DFT results

CaLaV3O7 (P21) / PBE+U / total magnetic moment per atom 0.50 Bohr magnetons per atom
HfWV2O8 (P2) / r²SCAN / total magnetic moment per atom 0.33 Bohr magnetons per atom
MgAgNiF6 (P-31c) / r²SCAN / total magnetic moment per atom 0.33 Bohr magnetons per atom
Hf2Co2Sn (P4/mbm) / PBE / total magnetic moment per atom 0.00 Bohr magnetons per atom
ScZrVMn (Pmmm), +4.5% shear strain between [100] and [010] / PBEsol (remark: not the ground state) / total magnetic moment per atom 1.02 Bohr magnetons per atom
NaLiTi4O8 (F-43m) / RPBE / total magnetic moment per atom 0.06 Bohr magnetons per atom
MgMn5O8 (C2) / r²SCAN / total magnetic moment per atom 0.36 Bohr magnetons per atom
Sr4MnSn3O12 (P4/mmm) / r²SCAN / total magnetic moment per atom 0.16 Bohr magnetons per atom